Cs2CaVI6 in Fm-3m, cubic was studied in DFT-PBE, where its formation energy equals -1.23 eV/atom. La2Hg2O2Te3 in I-4m2, tetragonal was studied in DFT-r2SCAN, where its volume equals 27.2 Å³/atom. SrAl2SiN4 in Pc, monoclinic was studied in DFT-HSE06, where its calculated band gap equals 2.96 eV. Within r2SCAN+U+rVV10, MnIn2Cl4 in I4/mmm, tetragonal is found to have a density of 3.68 g/cm³. BaMg2Ge2 in I4/mmm, tetragonal was studied in r2SCAN+rVV10, where its formation energy equals -0.57 eV/atom. Within DFT-HSE06, Cs2NaAl3F12 in R-3m, rhombohedral is found to have a calculated band gap of 9.45 eV. Within DFT-r2SCAN, yttrium(III) hydride in P63, hexagonal is found to have a magnetic moment of 0.00 μB/atom. NaCoGeO4 in Imma, orthorhombic was studied in DFT-r2SCAN, where its density equals 5.02 g/cm³ and its cohesive energy equals 4.66 eV/atom. Lu3FeO6 in Cm, monoclinic was studied in DFT-r2SCAN, where its volume equals 13.6 Å³/atom. HfFe4Co in F-43m, cubic was studied in DFT-r2SCAN, where its magnetic moment equals 1.82 μB/atom. Within DFT-r2SCAN, TlAgF6 in C2, monoclinic is found to have a density of 5.95 g/cm³ and a cohesive energy of 2.79 eV/atom. Within DFT-r2SCAN, Li2Ba5CaN2 in Amm2, orthorhombic is found to have a volume of 38.6 Å³/atom. GdCuZn2P3 in P63/mmc, hexagonal was studied in DFT-r2SCAN, where its formation energy equals -0.60 eV/atom. CsIr2SiAs in I4mm, tetragonal was studied in DFT-r2SCAN, where its volume equals 24.3 Å³/atom. Within DFT-r2SCAN, KBaCu2Te4 in I4mm, tetragonal is found to have a calculated band gap of 0.00 eV. Within DFT-PBE, K4Th3O8 in C2/m, monoclinic is found to have a density of 5.34 g/cm³, an energy above competing phases of 97 meV/atom and a cohesive energy of 5.91 eV/atom.